Simulation summary

A neutral Zn-on-Rh antisite (site 1 of 2) in Rh3Zn [I4/mmm] (32-atom cell) was studied in r2SCAN meta-GGA, where its DOS within ~0.4 eV of EF equals 0.854 states/eV per atom.
Within PET-MAD-S 1.6 (machine-learned potential), the (11-20) surface of AgCu6 [R-3] (3.4 Å film) is found to have a surface formation energy of 1.65 J/m^2.
Within DFT (PBEsol), a Sn-for-Sb substitution in anti-Th3P4-type Gd4Sb3 (sublattice concentration 1/12) is found to have a DOS within ~0.4 eV of EF of 3.097 states/eV per atom, a spin polarization near the Fermi level of -75.72 %, a total magnetization of the cell of 119.6 Bohr magnetons and a largest local magnetic moment (spin contribution) of 7.241 Bohr magnetons.
Within HSE06 hybrid DFT, AgAuPdSn(110) surface [F-43m] (thickness t = 9.2 Å) is found to have a computed bandgap energy of 0.00 eV.
Within HSE06 hybrid DFT, Ba7ZrCa4Au4 [Cm] (intermediate defect pair) (remark: doubtful: it includes the strain energy of another functional's geometry) is found to have a binding energy Eb of the defect pair (negative for attraction) of 0.046 eV.
Within TM, the neutral Pd vacancy (13-fold site) in Pd3Ag2Al [C2/m] (36-atom cell, chemical potentials of the pure elements) (remark: doubtful: it includes the strain energy of another functional's geometry) is found to have an energy of formation of 1.83 eV.
A neutral Pt-on-La antisite in La2Pt4AuSn3 [P-4m2] (30-atom cell, chemical potentials of the pure elements) was studied in HSE06 hybrid DFT (remark: doubtful: it includes the strain energy of another functional's geometry), where its energy of formation equals 3.75 eV.
Within DFT (PBEsol), the (10-10) surface of CoCuSn6 [R-3] (3.5 Å film) is found to have a work function Φ of 4.41 eV.